DFT results

Task: estimate the DFT (LDA) result for rutile HfO$_2$.
Answer: average electron effective mass 0.72 m0

Task: estimate the DFT (LDA) result for rhombohedral ScGaO$_3$ [R$\bar{3}$] (remark: doubtful).
Answer: average electron effective mass 1.35 m0

Q: What does DFT-PBEsol give for monoclinic LuScSi$_2$O$_7$ [C2]?
A: The average electron effective mass is 1.98 m0.

Task: estimate the DFT-r2SCAN result for tetragonal NaInW$_2$O$_8$ [I$\bar{4}$].
Answer: average electron effective mass 0.87 m0

Q: What does DFT-PBE give for monoclinic InGaAlP$_3$ [Cm]?
A: The average electron effective mass is 0.12 m0.

Task: estimate the revPBE result for tetragonal LaYGa$_2$O$_6$ [P4/mmm].
Answer: average electron effective mass 0.55 m0

Task: estimate the GLLB-SC result for orthorhombic SnGeSe$_2$ [Pmc2$_1$] (-1% axial strain in the [100] direction).
Answer: average electron effective mass 0.28 m0

Task: estimate the LAK result for tetragonal TiSiO$_4$ [P$\bar{4}$2$_1$m].
Answer: average electron effective mass 2.45 m0

Task: estimate the DFT-PBEsol result for TaNbO5 [Pm] (+1% uniaxial strain along [001]) (remark: doubtful).
Answer: average electron effective mass 0.58 m0

Task: estimate the DFT (LDA) result for an ultrathin sheet of Ge$_2$PBr (both in-plane lattice constants changed by +1%).
Answer: average electron effective mass 0.18 m0

Q: What does DFT-PBE give for RbAgO [I4/mmm] (-1.5% biaxial strain in the (001) plane, other dimensions held)?
A: The average electron effective mass is 0.55 m0.

Task: estimate the DFT (LDA) result for an ultrathin sheet of In$_3$GaSe$_3$S (both in-plane lattice constants changed by -1.5%).
Answer: average electron effective mass 0.20 m0

Task: estimate the DFT-PBE result for tetragonal AgAlTe$_2$ [I$\bar{4}$2d] (+0.8% (001) biaxial strain).
Answer: average electron effective mass 0.10 m0

Q: What does DFT-r2SCAN give for an ultrathin sheet of HfZrS$_4$ (both in-plane lattice constants changed by +3%) (remark: doubtful)?
A: The average electron effective mass is 0.65 m0.

Task: estimate the DFT-PBE result for SnSi3O8 [Fmm2] (at 1 GPa).
Answer: average electron effective mass 0.85 m0

Q: What does DFT-r2SCAN give for cubic perovskite CaZrO$_3$ (under 3 GPa)?
A: The average electron effective mass is 0.52 m0.